DFT results

formula & space group & system & theory & remark & result \\
\hline
gaseous Sn(OH)(OiPr) & - & name: hydroxo(isopropoxo)tin & ωB97X-D3(BJ) & - & shortest Sn-O distance (center to ligand) 1.967 Å; longest Sn-O distance (center to ligand) 1.978 Å; O-Sn-O angle 93 degrees \\
(0001) surface of 4H-SiC with every top-layer Si atom terminated by a single OH & - & surface O atom (bonded to H and Si, and to Hf of the adsorbate; donating an H bond to O; level with the adsorbate-free surface's top heavy atom; one of 3 alike) beside intact adsorbed HfI4, surface coverage 1.02 nm⁻² & r2SCAN+rVV10 & an idealized termination & bond length O-H 0.98 Å; bond length O-Si 1.70 Å; bond length O-Hf (to the adsorbate) 2.30 Å; hydrogen-bond length from H to its acceptor (donated to O) 2.19 Å \\
amorphous SiO2 (low density) & - & one NH3 molecule, saddle point at a single cell's diffusion bottleneck, in an Si9O9 ring, centered 2.8 Å from the closest atom of the guest-free glass, closest contact d(H–O) = 2.33 Å & r2SCAN+rVV10 & the glass is a bond-switching model; one of the path's saddles is unconfirmed, so the barrier may be too low; a lower path may be missing; the top is approximate, as no saddle converged & harmonic wavenumber of the guest with the glass held still (7th highest mode) 280 cm-1; harmonic wavenumber of the guest with the glass held still (8th highest mode) 230 cm-1; harmonic wavenumber of the guest with the glass held still (9th highest mode) 170 cm-1; harmonic wavenumber of the guest with the glass held still (10th highest mode) 150 cm-1; harmonic wavenumber of the guest with the glass held still (11th highest mode) 120 cm-1 \\
gaseous Ni(NMe2) & - & name: (dimethylamido)nickel & CCSD(T)//ωB97X-D3(BJ) & not checked against measurements; spin-contaminated & vertical ionization energy 6.81 eV; adiabatic ionization energy 6.80 eV; vertical electron affinity 0.83 eV \\
a free-standing (001) film of 6 cation layers cut from antipolar orthorhombic (Pbca) ZrO2 & - & indexed on a 10.1 × 5.3 × 5.1 Å cell, at +1.5% biaxial strain, bare & r2SCAN+rVV10 & not checked against measurements & spacing between cation layers 1 and 2 (counted from the surface, mean of both faces) 2.533 Å; spacing between cation layers 2 and 3 (counted from the surface, mean of both faces) 2.538 Å; spacing between cation layers 3 and 4 (counted from the surface, mean of both faces) 2.549 Å \\
a-In-Zn-O (cation ratio In:Zn = 1:3) & - & In atom (with a share of the trapped electrons; neighbours O at 2.12, 2.14, 2.27 and 2.38 Å; nearest metal Zn at 2.61 Å; 5.52 Å from the defect) at interstitial H (charge -1; as a hydroxyl; nearest metals In at 2.3 Å, Zn at 2.4 Å, Zn at 2.6 Å, In at 2.7 Å and Zn at 2.7 Å) & DFT-r2SCAN & not checked against measurements; a learned potential made the glass; it may ionize in a larger cell; metals trap two of the electrons, and in HSE06 such forms are almost never as stable as charge +1; without the cell's charged background, about 0.2 eV higher per unit of positive charge; with the core hole its sign may differ & initial-state In 1s binding-energy shift (relative to its element's mean in the defect-free film) 0.09 eV; initial-state In 1s binding-energy shift (relative to the same atom without the defect) -0.10 eV \\
Al7GaN8 & Cm & interstitial Fe atom, alloy with an ordered atomic arrangement & G0W0@r2SCAN + r2SCAN relaxation energies & a lower state may be missing; less sure for a partly filled d or f shell; an unsure finite-size correction; the host's gap may be too narrow; not converged with the cell's size; not checked against measurements & transition level above valence band (+3/+2) 0.59 eV \\
MoSi2 & I4/mmm & randomly distributed H interstitials, c = 5.8/100 per lattice site & r2SCAN on PBEsol geometries & - & rough share of the projected density of states at the Fermi level (on Mo) 72 %; rough share of the projected density of states at the Fermi level (on Si) 28 %; rough share of the projected density of states at the Fermi level (on H) 0.0 % \\